DFT results

Task: estimate the HSE06@PBE result for the (010) facet of AlAs3GaIn [Cm, no. 8] (slab thickness = 6.2 Å).
Answer: E_vac − E_VBM 5.48 eV

Q: What does DFT-r2SCAN give for the (001) facet of MnP-type rhodium germanide (slab thickness = 9.7 Å)?
A: The WF is 4.64 eV.

Q: What does DFT-PBEsol give for In substituting for Sn in SnSi2 [I-4m2] (1 in 10)?
A: The ΔE_sub is 0.64 eV.

Task: estimate the PBE+D3(BJ) result for Mo3NbS3Se2Te3 [Pm, no. 6].
Answer: formation enthalpy -0.67 eV/atom